Calculated properties

hydroxylated wurtzite ZnO(0001) (5.6 bridging OH/nm²), surface Zn atom (bonded to 4 O; 1.2 Å below the adsorbate-free surface's top heavy atom) beside intact adsorbed pyridine, surface concentration Γ = 0.92 nm⁻² | r²SCAN ΔSCF on r²SCAN+rVV10 geometries (remark: the slab has an unscreened polarization field; the slab's own field lowers the top's lines by roughly 0.2 eV against the substrate's; a bond of the surface opens) | EB(Zn 2p3/2) − EB(substrate Zn 2p3/2) 0.39 eV | initial-state contribution to the Zn 2p3/2 core-level shift relative to the substrate peak 0.13 eV